Computed values

LiSi2As3 in Cmc21 by r2SCAN+rVV10 -> elastic shear modulus 32 GPa, E-modulus 80 GPa
Ba2LaZnTe2 in P-3m1, #164 by r²SCAN -> elastic shear modulus 17 GPa, E-modulus 43 GPa
DyNiAl4 in Cmcm, #63 by r²SCAN -> elastic shear modulus 67 GPa, E-modulus 166 GPa
K3LiMg2Ge2O8 in Pca21 by r2SCAN+rVV10 -> elastic shear modulus 32 GPa, E-modulus 80 GPa
Sc5Se4S2 in C2/m by r²SCAN -> elastic shear modulus 51 GPa, E-modulus 126 GPa
MgSi2O5 in P-1, #2 by r²SCAN -> elastic shear modulus 40 GPa, E-modulus 97 GPa
ScZr2N3 in P4/nmm, #129 by r²SCAN -> elastic shear modulus 169 GPa, E-modulus 413 GPa
Te5S in C2 by r2SCAN+rVV10 -> elastic shear modulus 13 GPa, E-modulus 33 GPa
Be2AlVO6 in P-1, #2 by r²SCAN -> elastic shear modulus 115 GPa, E-modulus 286 GPa
ε-Ti2N in P42/mnm, #136 by r²SCAN -> elastic shear modulus 123 GPa, E-modulus 309 GPa
Ni2FeS2 in C2, #5 by r²SCAN -> elastic shear modulus 46 GPa, E-modulus 122 GPa
Ni2SbTe2 in P63/mmc, #194 by r2SCAN+rVV10 -> elastic shear modulus 26 GPa, E-modulus 67 GPa
K5Ni6O12 in P1, #1 by r2SCAN+U -> elastic shear modulus 23 GPa, E-modulus 58 GPa
BaZnO2 in P3121, #152 by r²SCAN -> elastic shear modulus 36 GPa, E-modulus 97 GPa
InSnS2 in P4/mmm, #123 by r2SCAN+rVV10 -> elastic shear modulus 24 GPa, E-modulus 64 GPa
ε-TaN in P-62m, #189 by r²SCAN -> elastic shear modulus 199 GPa, E-modulus 497 GPa [experiment: Young's modulus = 575.65 GPa (ε, 293 K)]
PuWO6 in R-3, #148 by r2SCAN+U -> elastic shear modulus 44 GPa, E-modulus 92 GPa
alpha-CoV2O6 in C2/m, #12 by r2SCAN+U -> elastic shear modulus 39 GPa, E-modulus 96 GPa
CuZn3C2 in P3m1, #156 by r²SCAN -> elastic shear modulus 39 GPa, E-modulus 100 GPa
Sr2Ac3N3H4 in I4/mmm, #139 by r²SCAN -> elastic shear modulus 37 GPa, E-modulus 93 GPa
HgGaAsBr2 in Fddd by r2SCAN+rVV10 -> elastic shear modulus 12 GPa, E-modulus 31 GPa
ScAlTeO6 in P42nm, #102 by r²SCAN -> elastic shear modulus 114 GPa, E-modulus 290 GPa
MgAl2Se4 in R-3m, #166 by r2SCAN+rVV10 -> elastic shear modulus 21 GPa, E-modulus 53 GPa
BaLa2In2O7 in P42/mnm, #136 by r²SCAN -> elastic shear modulus 56 GPa, E-modulus 148 GPa